Calculated properties

one Cu adatom on Cu(100) with substitutional Ga at x = 0.25 in the first atomic layer | transition-state theory on r2SCAN+rVV10 (remark: not checked against measurements; the added element's arrangement is assumed) | rate per path of hopping in the easiest direction (25 °C) 250 s⁻¹ | rate per path of hopping in the easiest direction (100 °C) 27000 s⁻¹ | rate per path of hopping in the easiest direction (250 °C) 5.8e+06 s⁻¹ | rate per path of hopping in the easiest direction (400 °C) 1.1e+08 s⁻¹
single adatom of Mo on W(110) with one quarter of its top-layer sites taken by Au | transition-state theory on RPBE with r2SCAN+rVV10's prefactor (remark: not checked against measurements; the added element's arrangement is assumed) | rate per path of hopping in the easiest direction (25 °C) 2.9e-17 s⁻¹ | rate per path of hopping in the easiest direction (100 °C) 2.3e-11 s⁻¹ | rate per path of hopping in the easiest direction (250 °C) 0.00012 s⁻¹ | rate per path of hopping in the easiest direction (400 °C) 0.60 s⁻¹